Q: What does r2SCAN give for LaNiO<sub>3</sub> (lanthanum nickel oxide) [R-3c]?
A: The net magnetization is 0.20 μ_B/atom.

Q: What does r2SCAN give for BaLaSbO<sub>5</sub> [P4<sub>2</sub>/n] (treated as non-magnetic)?
A: The formation energy is -2.56 eV atom⁻¹.

Q: What does r2SCAN+DMFT at 600 K with a fixed double counting, paramagnetic give for intermetallic Fe<sub>6</sub>PdCuAl<sub>8</sub> [P4/mmm]?
A: The DMFT-calculated electronic gap of the paramagnet is 0.0 eV, the maximum DMFT instantaneous local moment √⟨m_z²⟩ is 2.09 μ_B and the largest PM-state long-lived site magnetic moment along one axis calculated with DMFT is 1.49 μ_B.

Task: estimate the HSE06 result for α-MgSO<sub>4</sub>.
Answer: calculated bandgap energy 7.87 eV